{"compound": "aluminum nitride", "space_group": "P63mc", "system": "cleavage fracture on a (10-10) plane decorated with P_N substitutional defects, wurtzite, 1.62 P atoms/nm² (1 per 4 primitive surface cells), charge-neutral supercell, cleaved across an interlayer spacing of 1.79 Å, both faces terminated by Al and N", "method": "HSE06 on r²SCAN geometries", "remark": "not checked against measurements; may depend on the slab's thickness", "change in the relaxed work of separation per P atom (its segregation energy from the crystal to the new surface, negative if it embrittles) [eV]": -2.90, "relative change in the relaxed work of separation (from the pure crystal's) [%]": -16.1, "relaxed work of separation (both faces together) [J/m²]": 3.92}
{"compound": "gas-phase dissociative ionization e⁻ + InMe2(O2CH) → InMe(O2CH) + CH3⁺ + 2 e⁻", "method": "ωB97M-V//ωB97X-D3(BJ)", "remark": "not checked against measurements", "thermochemical threshold energy at 0 K [eV]": 12.55}
{"compound": "Zn and Ta co-doped wurtzite GaN (16.7% and 8.33% of cation sites, respectively)", "system": "zero external stress, random alloy modelled by one Ga36Zn8Ta4N48 SQS, no domain walls", "method": "HSE06", "remark": "not checked against measurements", "piezoelectric constant e33 [C/m²]": 0.85, "piezoelectric constant e31 [C/m²]": -0.33, "piezoelectric constant e15 [C/m²]": -0.22, "piezoelectric constant e31,f of a clamped film [C/m²]": -0.59}
{"compound": "a-Al2O3 with a surface OH coverage of 7.2 per nm²", "system": "dicarbonyl(methylcyclopentadienyl)(nitrosyl)molybdenum adsorbed on a full inhibitor layer of acetic acid (bound by AcOH + OH* → C2H3O2* + H2O; 5.4 per nm²), less one molecule per cell,, 1.11 nm² periodic slab model", "method": "transition-state theory on ωB97M-V//r²SCAN+rVV10", "remark": "not checked against measurements; one patch of a glass that a learned potential made; the reference layer relaxed to a lower form; the slab has a lower form; with estimated vibrations", "Arrhenius activation energy of molecular desorption (250 °C) [eV]": 0.94, "log10 of the rate constant of molecular desorption in s⁻¹ (150 °C)": 6.6, "log10 of the rate constant of molecular desorption in s⁻¹ (250 °C)": 8.8, "log10 of the rate constant of molecular desorption in s⁻¹ (350 °C)": 10.2}
{"compound": "4H-SiC", "space_group": "P63mc", "system": "Cu on Si's site, 4H polytype, charge -2, spin 1/2, on the hexagonal site of Si, about Cs symmetry, nucleus: Cu with 4 C at 2.01 to 2.05 Å, part of the defect and with the most spin", "method": "HSE06", "remark": "not checked against measurements", "quadrupole coupling eQVzz/h of ⁶³Cu [MHz]": 90.1, "field-gradient asymmetry η": 0.49}
{"compound": "gas-phase dissociative electron attachment e⁻ + GeMe2Br → GeMeBr + CH3⁻", "method": "CCSD(T)//ωB97X-D3(BJ)", "remark": "not checked against measurements", "thermochemical threshold energy at 0 K [eV]": 1.65}
{"compound": "gas-phase reaction SiCl3(OiPr) → SiCl3(OH) + propene", "method": "CCSD(T)//PBE0-D3(BJ)", "remark": "not checked against measurements", "reaction enthalpy at 298 K [kJ/mol]": 66.2}
{"compound": "gas-phase reaction MoCl5(thf) → MoCl5 + THF", "system": "thf: tetrahydrofuran", "method": "a collision-limit estimate on PBE0-D3(BJ)", "remark": "not checked against measurements", "log10 of an upper bound on the high-pressure rate constant in s⁻¹ (200 °C)": 10.1, "log10 of an upper bound on the high-pressure rate constant in s⁻¹ (300 °C)": 11.6, "log10 of an upper bound on the high-pressure rate constant in s⁻¹ (400 °C)": 12.6}
{"compound": "otherwise bare AlN(0001) with a 2x2 array of Al adatoms", "system": "neutral Ga atom on Al's site, computational cell spanning 1.00 nm^2", "method": "r²SCAN+rVV10", "remark": "its k-points omit Γ, so the gap may be too wide", "highest occupied level of the slab (with Ga in the fifth atomic layer, relative to vacuum) [eV]": -4.50, "lowest unoccupied level of the slab (with Ga in the fifth atomic layer, relative to vacuum) [eV]": -3.01}
{"compound": "lanthanum and tantalum co-doped tetragonal-phase ZrO2 (P42/nmc), at 3.12% and 3.12% of cation sites, respectively", "system": "relaxed lattice parameters and positions (zero stress), one Zr30LaTaO64 SQS, no configurational averaging", "method": "HSE06", "remark": "not checked against measurements", "theoretical band gap (counting any defect levels) [eV]": 5.62}
{"compound": "Al(CH3)3 adsorbate on the Al termination of θ-CuAl2(001) with an existing adlayer of 4.1 CH3 per nm²", "system": "periodic surface cell of 1.46 square nanometres", "method": "rev-vdW-DF2", "remark": "the surface itself rearranges", "shortest bond from adsorbate Al to surface Al [Å]": 2.70, "shortest bond from adsorbate C to surface Al [Å]": 2.19, "longest Al-C bond length within the adsorbate [Å]": 2.16}
{"compound": "AbA-CaC-stacked bilayer of Janus H-WSTe (Te-W-S, bottom to top) on MoSe2", "system": "registry given bottom first, anions in caps, strained to a shared lattice constant a", "method": "optB86b-vdW", "remark": "not checked against measurements; sensitive to the choice of valence shells", "energy relative to AbA BcB stacking [meV per unit cell]": -9.38, "interlayer spacing between the facing atomic planes [Å]": 3.336}
{"compound": "Si0.5Ge0.5(100), with OH on each dimer's Si and H on its Ge, on alternate sides of the row", "system": "reaction O-H* + MoO2Cl2 → O-MoO2Cl* + HCl (first ligand exchange), 1.22 nm² simulation cell", "method": "transition-state theory on HSE06-D3(BJ)//r²SCAN+rVV10 with a ωB97M-V cluster correction", "remark": "r2SCAN+rVV10 missed its lab check on barriers; one random arrangement of the alloy", "log10 of the rate of crossing the barrier in s⁻¹ (from the gas at 1 Torr, per free site, 200 °C)": 3.6, "log10 of the rate of crossing the barrier in s⁻¹ (from the gas at 1 Torr, per free site, 300 °C)": 3.1, "log10 of the rate of crossing the barrier in s⁻¹ (from the gas at 1 Torr, per free site, 400 °C)": 2.7, "log10 of the rate constant of crossing the barrier in s⁻¹ (from the adsorbed state, 100 °C)": 4.0, "log10 of the rate constant of crossing the barrier in s⁻¹ (from the adsorbed state, 200 °C)": 5.8, "log10 of the rate constant of crossing the barrier in s⁻¹ (from the adsorbed state, 300 °C)": 7.0}
{"compound": "sublimation 1/4 Cu4(C3H9O3P)4(O2CCF3)4(s) → CuC5F3H9O5P(g) (C3H9O3P has SMILES COP(OC)OC)", "system": "molecular crystal, SG P-1, 2 f.u./primitive cell, disordered structure treated as ordered", "method": "rev-vdW-DF2", "remark": "this method missed its lab check on differences between like compounds; probably too high, as the crystal has no thermal expansion or disorder; a very soft mode may overstate the entropy and pressure", "sublimation entropy at 298 K and 1 bar [J/(mol K)]": 257}
{"compound": "interstitial F in amorphous In-Ga-Zn oxide (In:Ga:Zn = 1:4:1)", "system": "at a site where it rests at charge -1 as a fluoride ion, with F bonded to Ga at 2.07 Å, Ga at 2.24 Å, In at 2.35 Å, Fermi level at the conduction band minimum, against ½F2", "method": "DD-PBE0", "remark": "a learned potential made the glass; not checked against measurements; one site in one model", "formation energy (charge -1) [eV]": -3.55}
{"compound": "a-Si3N4 with an areal density of 4.3 per nm² for NH2 and 4.3 per nm² for NH", "system": "reaction N-H* + Ru(tmm)(CO)3 → N-Ru(CO)3(tmm·H)* (Ru(tmm)(CO)3 = tricarbonyl(trimethylenemethane)ruthenium) at a full inhibitor layer of benzotriazole (bound by benzotriazole + NH2* → C6H4N3* + NH3; 3.4 per nm²), 1.16 nm² periodic slab model", "method": "r²SCAN+rVV10", "remark": "not checked against measurements; a higher saddle may lie on the way; from a constrained structure, not a true saddle; its edge-sharing tetrahedra may be unusually reactive; one patch of a glass that a learned potential made; the slab has a lower form; the true top may be higher", "transition-state energy (relative to the separated reactants) [eV]": 2.31, "activation barrier (from the adsorbed state) [eV]": 2.92, "shift of the transition-state energy by the inhibitor (inhibited less uninhibited surface, each at its best site) [eV]": 1.94}